Calculated properties

Within r²SCAN, LiMnP3O9 (P212121) is found to have a density of 3.10 g/cm³, an energy above competing phases of -9 meV/atom and a cohesive energy of 5.27 eV/atom.

Within r²SCAN, a (210) slab of AgAl<sub>2</sub> (Fm-3m, cubic) is found to have a work function of 4.15 eV.

Within r²SCAN+rVV10, IrOsSSbSeTe (P2<sub>1</sub>, monoclinic) is found to have a density of 10.73 g/cm³, an energy above competing phases of 86 meV/atom and a cohesive energy of 4.91 eV/atom.

Al<sub>5</sub>Ir<sub>6</sub>Zn (P-3m1, trigonal) was studied in r²SCAN, where its volume equals 13.4 Å³/atom.

Within r²SCAN, GaPd<sub>2</sub>Sn<sub>3</sub> (R-3m, rhombohedral) is found to have a density of 8.31 g/cm³, an energy above competing phases of 30 meV/atom, a cohesive energy of 3.83 eV/atom and a states at Fermi level of 0.37 per eV per atom.

Within G₀W₀@r²SCAN, neodymium oxysulfide (P-3m1, trigonal) (remark: 4f levels left out) is found to have a least direct gap by G0W0 from r2SCAN of 5.01 eV and an excess of the least direct gap over the band gap by G0W0 from r2SCAN of 0.37 eV.

Hf<sub>5</sub>Si<sub>3</sub> (Pnma, orthorhombic) was studied in r²SCAN, where its energy of the cheapest swap of two unlike atoms equals 3.49 eV.

Within r²SCAN, a (001) slab of Hf<sub>2</sub>Sc<sub>2</sub>Si<sub>3</sub>Zr (Cmcm, orthorhombic) is found to have a surface energy of 1.74 J/m2.

Within r²SCAN+rVV10, a (103) slab of Br<sub>3</sub>Cs<sub>2</sub>Cu<sub>2</sub>I<sub>3</sub>Mg (P2<sub>1</sub>/m, monoclinic) is found to have a surface energy of 0.22 J/m2.

Ca<sub>7</sub>O<sub>8</sub>Pb (Fm-3m, cubic) was studied in the study of doping limits (r²SCAN, against HSE06's band edges), where its p-type doping limit above the valence-band top equals 0.55 eV and its n-type doping limit below the conduction-band bottom equals 2.21 eV.

Within r²SCAN, As<sub>3</sub>ScZr<sub>2</sub> (P4/nmm, tetragonal) is found to have a density of 6.15 g/cm³, an energy above competing phases of 34 meV/atom, a cohesive energy of 5.39 eV/atom and a states at Fermi level of 0.44 per eV per atom.

calcium tantalum oxynitride (P2<sub>1</sub>2<sub>1</sub>2<sub>1</sub>, orthorhombic) was studied in HSE06+D3, where its volume equals 11.9 Å³/atom.

MnP-type NiSi (Pnma) was studied in r²SCAN, where its mean energy of a set of vacancies equals 1.41 eV.

Within r²SCAN, a (001) slab of zirconium silicon selenide (P4/nmm, tetragonal) (slab: large) is found to have an adsorption energy of CO by r2SCAN of -0.34 eV.

Within r²SCAN+U+rVV10, titanyl sulfate (P4/n, tetragonal) is found to have a bulk modulus of 72 GPa.

Within r²SCAN, Al<sub>14</sub>BCo<sub>16</sub>Si (Cm, monoclinic) is found to have a bulk modulus of 190 GPa.